Q: What does DFT (r2SCAN) give for the 99Ru Mössbauer spectrum of A-site-ordered perovskite Ru4Cu3NaO12?
A: The chemical isomer shift of Ru relative to ruthenium metal is -0.27 mm/s, the ruthenium nuclear quadrupole coupling e²Qq is -0.05 mm/s, the ruthenium electric field gradient (V_zz) is -0.64 ×10²¹ V/m² and the (V_xx − V_yy)/V_zz at the Ru site is 0.00.

Q: What does r²SCAN shifted to the HSE06 gap give for NpSc2Li3Se6 in C2/m?
A: The n (λ = 589 nm, E nearly ⊥ ab) is 2.64, the index of refraction at 589 nm along a principal axis tilted 44° from b is 3.18 and the index of refraction at 589 nm along a principal axis tilted 44° from a is 3.31.

Q: What does DFT (r2SCAN) give for Cu8Pd3Ca in P3m1?
A: The absorptive part of the interband relative permittivity at 3 eV is 11 and the absorptive part of the interband relative permittivity at 5 eV is 5.6.

Q: What does DFT (r2SCAN) give for PtLiF6 in R-3?
A: The unscreened free-electron (Drude) plasma energy is 0.78 eV, the lowest plasmon energy is 0.84 eV, the extent of the optically clear region above the plasmon energy is 1.23 eV, the solar absorptance at zero transmittance is 86 %, the daylight transmittance of a 10 nm film is 78 % and the width of the photon-energy range with hyperbolic dispersion is 0.08 eV.

Q: What does hybrid DFT (HSE06) give for Sc3PdNa3O8 in R-3m?
A: The calculated E_g is 3.38 eV.

Task: estimate the DFT (r2SCAN) result for Mn2USi2 in I4/mmm.
Answer: Si–Si nearest-neighbor distance 2.37 Å, Mn–Si nearest-neighbor distance 2.45 Å and U–Si nearest-neighbor distance 3.07 Å

Q: What does DFT (r2SCAN) give for FeMn3 in Pmmm?
A: The shear elastic modulus is 54.7 GPa, the modulus of elasticity in tension is 135 GPa, the Poisson's ratio (μ) is 0.23, the crystallographic density D_x is 6.92 g/cm^3, the bulk modulus B is 83.7 GPa and the universal anisotropy is 3.9.

Q: What does r²SCAN+rVV10 give for C4H10CdN6OS2 in P2/c?
A: The ΔE(VB1–VB2) is 0.00 eV.

Task: estimate the DFT (r2SCAN) result for Al9Ir3Hf2 in Cmcm.
Answer: K_0 163 GPa

Q: What does r²SCAN+rVV10 give for C5H6N3NaO7 in P21/m?
A: The mean net atomic charge of Na from Bader analysis is 0.90 e, the mean net atomic charge of C from Bader analysis is 0.55 e, the mean net atomic charge of O from Bader analysis is -0.83 e, the mean net atomic charge of N from Bader analysis is -0.23 e and the mean net atomic charge of H from Bader analysis is 0.47 e.

Q: What does DFT (r2SCAN) give for beta-Sb2O3?
A: The average QTAIM atomic volume of Sb is 21.4 Å3 and the average QTAIM atomic volume of O is 14.3 Å3.

Task: estimate the r²SCAN+rVV10 result for HgAg2SiSe3S in Cm.
Answer: silver electric field gradient (V_zz) -8.17 ×10²¹ V/m², (V_xx − V_yy)/V_zz at the Ag site 0.53, silicon electric field gradient (V_zz) -1.56 ×10²¹ V/m², (V_xx − V_yy)/V_zz at the Si site 0.09, sulfur electric field gradient (V_zz) 9.73 ×10²¹ V/m² and (V_xx − V_yy)/V_zz at the S site 0.34

Task: estimate the DFT (r2SCAN) result for HfCuLiSeS2 in Cmcm.
Answer: formation enthalpy -1.29 eV atom⁻¹

Q: What does DFT (r2SCAN) give for PtIr7Rh2 in P-1?
A: The perceptual lightness L* is 90, the CIELAB a* is 0.00, the CIE b* is 0.00 and the C* is 0.00.

Q: What does DFT (r2SCAN) give for BaCoSi2 in R-3m?
A: The optical reflectivity R at 450 nm is 32 %, the optical reflectivity R at 550 nm is 37 %, the optical reflectivity R at 633 nm is 41 % and the optical reflectivity R at 650 nm is 43 %.

Task: estimate the DFT (r2SCAN) result for PtIrVTa in Pmmm.
Answer: absorptive part of the interband relative permittivity at 3 eV 23 and absorptive part of the interband relative permittivity at 5 eV 13

Task: estimate the DFT (r2SCAN) result for IrEu4 in I4_1/amd.
Answer: formation enthalpy -0.31 eV atom⁻¹

Task: estimate the DFT (r2SCAN) result for NiCoZr4Sb2 in Pm.
Answer: modulus of the Co atomic spin moment with SO coupling 1.25 μB

Task: estimate the DFT (r2SCAN) result for AuPt6Ni in P4/mmm.
Answer: mean net atomic charge of Ni from Bader analysis 0.59 e, mean net atomic charge of Pt from Bader analysis -0.11 e and mean net atomic charge of Au from Bader analysis 0.04 e

Q: What does DFT (r2SCAN) give for RbLiCmO3 in Cmcm?
A: The Rb 4p orbital occupancy per atom is 5.9, the E_F-referenced center of mass of the occupied Rb 4p partial DOS is -10.87 eV, the Cm 6d orbital occupancy per atom is 1.4, the occupied Cm 6d band center relative to the Fermi level is -3.56 eV, the Cm 5f orbital occupancy per atom is 6.9 and the occupied Cm 5f band center relative to the Fermi level is -2.30 eV.

Q: What does DFT (r2SCAN) give for FeMnCr in I4mm?
A: The calculated E_g is 0.00 eV.

Task: estimate the DFT (r2SCAN) result for InZn3Pd4La2 in P-4m2.
Answer: La-5d N(E_F) per eV per La atom 0.86, La-4f N(E_F) per eV per La atom 0.10, Pd-4d N(E_F) per eV per Pd atom 0.18, Zn-3d N(E_F) per eV per Zn atom 0.009, In-5s N(E_F) per eV per In atom 0.080 and In-5p N(E_F) per eV per In atom 0.69

Task: estimate the r²SCAN+U shifted to the HSE06 gap result for NiAgLi2F6 in P1.
Answer: calculated onset–gap separation (E_onset − E_gap) 0.23 eV, threshold energy for direct absorption of 10 per micrometer 2.56 eV, coefficient of direct absorption for 589 nm light 0.00 per μm and ideal solar conversion efficiency of a 0.5 micron thick PV cell without phonon-assisted absorption 11.0 %

Q: What does r²SCAN+rVV10 give for C8H12Cl3N5Os in C2/c?
A: The cohesive energy E_c including the spin-orbit interaction is 4.49 eV atom⁻¹.

Q: What does r²SCAN+U shifted to the HSE06 gap give for MnGeF4 in Pmn21?
A: The long-wavelength limit of the optical refractive index n_∞ is 1.60, the high-frequency relative permittivity is 2.57, the n at 589 nm is 1.63, the long-wavelength birefringence is 0.031, the refractive-index anisotropy at 589 nm is 0.037 and the ν_d is 37.

Task: estimate the DFT (r2SCAN) result for AlZn3Rh4 in P4/mmm.
Answer: absorptive part of the interband relative permittivity at 0.5 eV 36, absorptive part of the interband relative permittivity at 0.75 eV 17, absorptive part of the interband relative permittivity at 1 eV 15, absorptive part of the interband relative permittivity at 1.25 eV 12, absorptive part of the interband relative permittivity at 1.5 eV 11 and absorptive part of the interband relative permittivity at 2 eV 13

Q: What does DFT (r2SCAN) give for ZrPt5Al in P4/mmm (remark: metallic, and in good metals electrons carry most of the heat)?
A: The Pugh ratio (K/G) is 2.28, the longitudinal speed of sound is 4.58 km s⁻¹, the transverse elastic wave velocity v_t is 2.41 km s⁻¹, the Debye velocity is 2.70 km s⁻¹, the Debye temperature is 317 K and the minimum phonon thermal conductivity is 0.82 W m-1 K-1.

Task: estimate the r²SCAN+rVV10 shifted to the HSE06 gap result for BiLa2Rb3Se6 in C2/m.
Answer: long-wavelength limit of the optical refractive index n_∞ 2.42, high-frequency relative permittivity 5.86, n at 589 nm 2.62, long-wavelength birefringence 0.164, refractive-index anisotropy at 589 nm 0.230 and ν_d 9.0

Task: estimate the DFT (r2SCAN) result for Sc2Ni4Zn3 in Cmce.
Answer: width of the photon-energy range with hyperbolic dispersion 0.00 eV and mean imaginary dielectric constant ε₂ due to interband transitions at wavelengths of 800 to 2500 nm 54

Task: estimate the DFT (r2SCAN) result for Sc2Co in I4/mmm.
Answer: average QTAIM atomic volume of Sc 14.6 Å3 and average QTAIM atomic volume of Co 28.3 Å3

Task: estimate the DFT (r2SCAN) result for AlCu4Ti in Cmmm.
Answer: perceptual lightness L* 77, CIELAB a* 1, CIE b* 1 and C* 1

Task: estimate the hybrid DFT (HSE06) result for Ti3PtN2 in P6_3/mmc.
Answer: calculated SOC-corrected band gap 0.00 eV